* CuMgGaTe3 [C2221]: DFT-HSE06 magnetization M 0.0 μB/atom
* HgICl [No. 25]: r2SCAN+D4 magnetization M 0.0 μB/atom
* SrGa4As4 [No. 164]: DFT-r2SCAN magnetization M 0.0 μB/atom
* CsCo4P3 [P4mm]: DFT-r2SCAN magnetization M 0.0 μB/atom
* Si3H [No. 164]: r2SCAN+D3 magnetization M 0.0 μB/atom
* Sc3P [Pnma]: DFT-PBE magnetization M 0.0 μB/atom
* Ga2Se5 [No. 2]: r2SCAN+D4 magnetization M 0.0 μB/atom
* CdSb7As [No. 8]: r2SCAN+rVV10 magnetization M 0.0 μB/atom
* LuIn2F9 [C2/c]: DFT-r2SCAN magnetization M 0.0 μB/atom
* Mg2Ru2Sn [No. 139]: DFT-r2SCAN magnetization M 0.0 μB/atom
* RbGeSiH [No. 31]: DFT-r2SCAN magnetization M 0.0 μB/atom
* NaTl2GaF6 [R-3m]: DFT-r2SCAN magnetization M 0.0 μB/atom